Simulation summary

AM05 gives LaScAlGaO₆ (R3) (remark: doubtful: it includes the strain energy of another functional's geometry) a mixing energy relative to LaAl₂GaO₆ and LaSc₂GaO₆ in the R3 structure of -37.33 meV atom⁻¹.